| Compound | System | Method | Remark | Ru 3d5/2 BE (vs. E_F, one-point calibration to experiment) [eV] | Ru 3d5/2 binding energy shift relative to the substrate peak [eV] | Ru 3d5/2 BE shift from the substrate line (initial-state part only) [eV] | Screening component of the substrate-referenced ruthenium 3d5/2 binding-energy shift [eV] |
|---|---|---|---|---|---|---|---|
| Ru(0001) (clean surface) | surface Ru atom (bonded to 9 Ru, and to Cl and Al of the adsorbate; level with the adsorbate-free surface's top heavy atom) beside reacted AlMeCl2 (split into CH3AlCl (on Ru) and Cl (on Ru)), θ = 0.99 nm⁻² | r2SCAN ΔSCF on r2SCAN+rVV10 geometries | its lab check passed, but had no case like this; other products may be lower | 279.79 | -0.20 | -0.15 | -0.05 |